hydroxylated (101) face of α-cristobalite SiO2 with 4.9 OH nm⁻² present as single silanols, band of the C-C stretch of CH3 bonded to C (the 3rd highest in wavenumber of 3 such; 2 modes per cell) at the reacting site after the step O-H* + Mo(NtBu)2(NMe2)2 → O-Mo(NtBu)2(NMe2)* + HNMe2, lateral cell size 1.6 nm² / PBEsol (remark: not checked against measurements; the product may have lower forms; rough, from few k-points) / infrared band strength per cell, summed over the two in-plane axes: 48 km/mol